Calculated properties

amorphous SiO2 with 4.1 OH per 100 Å² of surface, tetrakis(dimethylamido)hafnium adsorbed on a full inhibitor layer of pivalic acid (bound by tBuCOOH + OH* → C5H9O2* + H2O; 2.8 per nm²), less one molecule per cell,, 1.45 nm² of surface per supercell
functional: transition-state theory on ωB97M-V//r²SCAN+rVV10
remark: not checked against measurements; one patch of a glass that a learned potential made; the slab has a lower form; with estimated vibrations
activation energy for molecular desorption from the Arrhenius equation at 250 °C: 0.97 eV
log10 of the rate constant for non-dissociative desorption in s⁻¹ at 150 °C: 7.6
log10 of the rate constant for non-dissociative desorption in s⁻¹ at 250 °C: 9.8
log10 of the rate constant for non-dissociative desorption in s⁻¹ at 350 °C: 11.3

amorphous Al2O3 with 7.2 OH per nm², tetrakis(dimethylamido)titanium adsorbed, 1.11 nm² cell
functional: transition-state theory on HSE06-D3(BJ)//r²SCAN+rVV10
remark: not checked against measurements; one patch of a glass that a learned potential made; the slab has a lower form
activation energy for molecular desorption from the Arrhenius equation at 250 °C: 1.39 eV
log10 of the rate constant for non-dissociative desorption in s⁻¹ at 150 °C: 5.7
log10 of the rate constant for non-dissociative desorption in s⁻¹ at 250 °C: 8.9
log10 of the rate constant for non-dissociative desorption in s⁻¹ at 350 °C: 11.0
log10 of the rate constant for non-dissociative desorption in s⁻¹ at 450 °C: 12.6